DFT results

With r2SCAN meta-GGA, we obtain for WC (space group P63mc) (on the lattice of WN) a mean NN distance of 2.009 Å and an average distance from the C site to its 4 nearest neighbors of 2.054 Å.
Calculations on Fe2SrP4O14 (space group No. 2) (+3% biaxial strain in the (001) plane, other dimensions held) with DFT (PBEsol) (remark: not the ground state) yield a mean NN distance of 1.629 Å, a distance from iron to the closest atom in its first coordination shell of 1.963 Å and a d_max from Fe to its first coordination shell of 2.179 Å.
With rev-vdW-DF2, we obtain for VMoS4 (space group No. 187) (+3% biaxial strain in the (0001) plane, other dimensions held) a mean NN distance of 2.406 Å, a distance from vanadium to the closest atom in its first coordination shell of 2.382 Å and a d_max from V to its first coordination shell of 2.382 Å.
With DFT (PBEsol), we obtain for a sheet of WMoS2Se2 (+0.75% biaxial strain in its plane) a mean NN distance of 2.439 Å, a geometric thickness (center to center of the outermost atoms) of 3.349 Å, a distance from tungsten to the closest atom in its first coordination shell of 2.405 Å and a d_max from W to its first coordination shell of 2.524 Å.